First-principles data

- Au$_{10}$VNb in C2/m: AM05 (remark: not the ground state; doubtful: it includes the strain energy of another functional's geometry) mixing enthalpy with respect to Cmmm NbAu$_5$ and Cmmm VAu$_5$ 0.781 meV per atom